DFT results

crystal & space group & system & functional & remark & result \\
\hline
amorphous In-Zn-O with In:Zn = 1:3 & - & Zn atom (bonded to 4 O; 3.75 Å from the defect) at interstitial H (charge -1; as H on metal; nearest metals Zn at 1.6 Å, Zn at 1.7 Å, Zn at 2.8 Å, Zn at 3.1 Å and Zn at 3.2 Å) & LAK on r2SCAN geometries & such values missed their lab check; a learned potential made the glass; usually not the lowest form at this charge; includes a lasting rearrangement of the glass & C_Q (e²qQ/h) of ⁶⁷Zn 21.0 MHz \\
germanium vacancy close to the Ge(001)/Al2O3 interface & - & 7.6 Å into the Ge from interface 1, the upper (001) face of Ge against Al2O3, at a site bonded to 4 Ge & HISS & one site in one model; includes a wider rearrangement of the stack; a nearby site is lower; a lower state of another sort isn't counted; not converged with the cell's size; the same calculation in HSE06 missed its lab check & disproportionation energy U_eff for 2 D^q → D^(q+1) + D^(q−1), q = -3 0.34 eV \\
monoclinic zirconia & - & F at an interstitial site paired with a substitutional Ge impurity at the Zr site, charge 0, spin 1/2, about C1 symmetry, nucleus: Zr with 7 O at 2.08 to 2.36 Å and 1 F at 2.15 Å, 2.21 Å from the atom with the most spin & HSE06 & a lower, rearranged state exists; the isotropic part is numerically unsure by about 3 MHz; the isotropic part lacks core polarization & ⁹¹Zr Fermi contact term A_iso 13.7 MHz \\
monoclinic HfO2 & P21/c & C on O's site next to Y on Hf's site, charge +2, spin 1/2, on the O site with 3 Hf at a mean 2.08 Å, about C1 symmetry, nucleus: O with 1 C at 1.41 Å and 3 Hf at 2.22 to 2.52 Å, 1.41 Å from the atom with the most spin & r2SCAN on HSE06 geometries & in a test radical the isotropic part was over 25% off the all-electron value & isotropic ¹⁷O hyperfine constant A_iso -18.1 MHz; ¹⁷O anisotropic hfi parameter (A∥ − a)/2 -13.6 MHz \\
a-InGaZnO (In:Ga:Zn = 2:1:2) & - & O atom (bonded to 1 In, 1 Ga and 1 Zn; 3.73 Å from the defect) at an O vacancy (charge +2; the missing O was bonded to 1 In, 1 Ga and 2 Zn; nearest metals Ga at 2.1 Å, Zn at 2.4 Å, In at 2.6 Å, Zn at 2.8 Å and In at 3.1 Å) & r2SCAN & such values missed their lab check; a learned potential made the glass; includes a lasting rearrangement of the glass; the sign means little, as η is near 1 & NQCC C_Q for ¹⁷O -4.38 MHz; EFG tensor asymmetry 0.97 \\
the aqueous cleavage of the Si-O bond of Si(OH)3-OHf(OH)3 (a cluster model of a silicate of Hf) by F⁻ & - & 3 further explicit waters, etchant at 1 mol/L, associative path & ωB97M-V/C-PCM//B3LYP-D4 & this method missed its lab check; the change with temperature is unreliable; the metal has fewer neighbors than in many solids, so may react far more easily than its film; the metal may hold too few waters; forms with a further bridge, which can be much lower, were left out & log10 of the Eyring rate constant per bond (s⁻¹) at 80 °C and 1 M etchant 3.1 \\
4H-silicon carbide & - & O at an interstitial site paired with a substitutional Cl impurity at the C site, 4H polytype, charge +1, Cs symmetry, atom: the defect's O, with 2 Si as neighbours & r2SCAN & the structure may be metastable in r2SCAN; may depend on the cell's size and k-points & on-site force constant along the stiffest axis (all other atoms fixed) 54.4 eV/Å²; on-site force constant along the intermediate principal axis (all other atoms fixed) 13.9 eV/Å²; on-site IFC (softest axis, other atoms fixed) 5.75 eV/Å² \\
NbB2 & P6/mmm & Pt migration by the vacancy mechanism, on Nb's site, paired with a vacancy of Nb & r2SCAN & not checked against measurements; the ideal crystal is unstable in this method; activation energies built on it missed their lab check & in-plane migration barrier, (001) plane 5.00 eV; upper bound on the barrier to 3D long-range migration, Em 7.65 eV; highest saddle-point energy for solute jumps, relative to the most stable solute–vacancy pair 0.48 eV \\